At the HSE06 hybrid DFT level, Sb replacing Si in beta-Si₃N₄ (charge 0, spin 1/2, about Cs symmetry, nucleus: Sb with 4 N at 1.99 to 2.03 Å, part of the defect and with the most spin) (remark: this charge is never the stable one) shows a quadrupole coupling eQVzz/h of ¹²¹Sb of -116 MHz, a field-gradient asymmetry η of 0.87, a net spin on the atom (in its Voronoi cell) of 0.323 electrons, a net s spin on the atom (in its PAW sphere) of 0.212 electrons, a net p spin on the atom (in its PAW sphere) of 0.049 electrons and a net d spin on the atom (in its PAW sphere) of 0.025 electrons. According to CCSD(T)//ωB97X-D3(BJ), the gas-phase oxidative addition RhCl(PF3) + CH4 → RhH(CH3)Cl(PF3) (remark: the same calculation in ωB97M-V missed its lab check on transition metals' reaction enthalpies) has a reaction enthalpy at 298 K of -80.4 kJ/mol. According to RPBE ΔSCF on r2SCAN+rVV10 geometries, a Cl atom (bonded to Ti; one of 2 alike) of intact adsorbed TiCl4 on Mo(110) with half a monolayer of O adsorbed at three-fold hollows in a (2×1) pattern (coverage 0.89 × 10¹⁴ cm⁻²) (remark: its lab check passed, but had no case like this; partly dissociated, with a bond stretched by over 18%; at best metastable, as a reacted form is lower) has a core-level Cl 2p3/2 binding energy (from the Fermi level, calibrated to one measured line) of 197.98 eV. At the r2SCAN + SOC + Boltzmann transport with a constant relaxation time level, LuRh₃B₂ (P6/mmm, No. 191) (cell and coordinates from the r²SCAN meta-GGA) (remark: the same calculation in r2SCAN missed its lab check on Hall coefficients for a constant mean free path; may not be converged; so anisotropic that a polycrystal's value can lie far from the mean) shows an ordinary weak-field Hall coefficient at 295 K (negative if electron-like) (field along a) of 1.90 ×10⁻¹⁰ m³/C, an ordinary weak-field Hall coefficient at 295 K (negative if electron-like) (field along c) of 0.577 ×10⁻¹⁰ m³/C and an ordinary weak-field Hall coefficient at 295 K (negative if electron-like) (averaged over directions) of 1.46 ×10⁻¹⁰ m³/C. According to r2SCAN+rVV10, a free-standing (101) slab of tetragonal (P42/nmc) ZrO₂ with 5 cation layers (top and bottom surfaces each with 1 HF added per 45 Å², Miller indices of the 3.6 × 3.6 × 5.2 Å cell) (remark: not checked against measurements) has a surface energy (mean of both faces, relative to the crystal and free HF at 0 K) of 0.64 J/m², an energy relative to the bulk monoclinic (P21/c) phase and free HF at 0 K of 241.5 meV per cation, an energy of the crystal that it was cut from relative to the bulk monoclinic (P21/c) phase of 60.9 meV per cation and an energy change from the bare film (per HF taken up, negative if favorable) of -2.340 eV. At the B2GP-PLYP-D3(BJ)//ωB97X-D3(BJ) level, the gas-phase dissociation MoCpF2 → MoCpF + F (remark: not checked against measurements; a ground state's spin is unsure) shows a bond dissociation energy at 0 K of 4.69 eV. According to r2SCAN meta-GGA, an O atom (bonded to 2 In and 1 Ga; 3.77 Å from the defect) at interstitial H (charge -1; as H on metal; nearest metals Zn at 1.8 Å, In at 2.0 Å, Zn at 2.1 Å, Ga at 3.1 Å and Ga at 3.4 Å) in amorphous InGaZnO4 (cooled at 3 K/ps) (remark: such values missed their lab check; a learned potential made the glass; usually not the lowest form at this charge; includes a lasting rearrangement of the glass) has a quadrupole coupling C_Q of ¹⁷O of 5.36 MHz and a field-gradient asymmetry η of 0.15. At the r2SCAN+rVV10 level, P21/c Hf₀.₅Zr₀.₅O₂ with 6.25% of the cations replaced by Ce (coherent with the (001) plane of the polar phase at -2% biaxial strain, in its own most stable orientation, one SQS supercell (Hf₁₅Zr₁₅Ce₂O₆₄)) shows a density of 8.134 g/cm³ and an effective polar phonon frequency of 357 cm-1. At the B2GP-PLYP-D3(BJ)//ωB97X-D3(BJ) level, the gas-phase dissociative electron attachment e⁻ + Ru(CO)4(CNMe) → Ru(CO)4 + CNMe⁻ (as loosely held pieces) (CNMe: methyl isocyanide) (remark: not checked against measurements) shows a thermochemical threshold energy at 0 K of 1.93 eV. According to r2SCAN meta-GGA, a vacancy of N next to interstitial H in wurtzite GaN (P63mc) (charge +2, C3v symmetry, local vibrational mode: the 2nd highest of 2) (remark: the H fills the vacancy; may lie within the host's longitudinal optical band) has a share of the mode's kinetic energy (on the defect's H) of 0.53, a share of the mode's kinetic energy (on a nearby N, the higher in share of 2 such) of 0.07, a share of the mode's kinetic energy (on a nearby N, the lower in share of 2 such) of 0.02 and an angle of the motion from the c axis (for the defect's H) of 9 degrees. According to r2SCAN meta-GGA, Si (Fd3̄m, No. 227) (tensile axis [111], superimposed isotropic tension held at 2 GPa, remaining stresses relaxed, with the hydrostatically expanded crystal as the stress and strain reference) (remark: on a k-mesh that may miss the band edges) has a calculated band gap (at 12.5% tensile strain) of 0.38 eV, a calculated band gap (at 15% tensile strain) of 0.00 eV, a calculated band gap (at 17.5% tensile strain) of 0.00 eV and a calculated band gap (at 20% tensile strain) of 0.00 eV. At the GGA-PBEsol level, the Al adatom on Al-terminated L12 Al3Sc(110) (most stable termination, unreconstructed) (remark: not checked against measurements) shows an effective formation energy (against the bulk, stoichiometric crystal at 300 °C) of 0.22 eV. According to r2SCAN-D4//ωB97X-D3(BJ), the gas-phase reaction MoOCl4 + SiF(OSiH3)3 → Mo(OSi(OSiH3)3)Cl4F (second reactant: a molecular model of a fluoride; surface modeled: silica) (remark: not checked against measurements) has a reaction enthalpy at 298 K of 29.8 kJ/mol. According to r2SCAN on r2SCAN+rVV10 geometries, one Ne atom in amorphous SiO2 (at one cell's lowest site, centred 3.07 Å from the nearest atom of the undisturbed glass, closest contact Ne to O 3.09 Å) (remark: not checked against measurements; a learned potential made the glass) has a solution energy (from the free gas, negative if bound) of -0.07 eV. According to r2SCAN + Landauer transport, the asymmetric 52.2° grain boundary (3 -4 0)/(2 -11 10) (Σ75) in fcc Rh (remark: this method missed its lab check) has a specific resistance of 0.414 fΩ m², a mean electron reflection probability (incident from the (3 -4 0) grain) of 49.3 %, a mean electron reflection probability (incident from the (2 -11 10) grain) of 48.8 % and a Landauer conductance per area of 1.186 ×10¹⁵ S/m². At the PBEsol + harmonic transition-state theory on rescaled r2SCAN geometries and vibrations level, N migration by the interstitial mechanism in Cu (Fm-3m) (remark: the same calculation in r2SCAN missed its lab check on diffusivities) shows a log10 of the diffusivity in m²/s (100 °C) of -20.9, a log10 of the diffusivity in m²/s (400 °C) of -14.0, a log10 of the diffusivity in m²/s (800 °C) of -10.9, an activation energy of diffusion (Arrhenius slope at 400 °C) of 1.14 eV and a log10 of the diffusion prefactor D0 in m²/s (400 °C) of -5.5.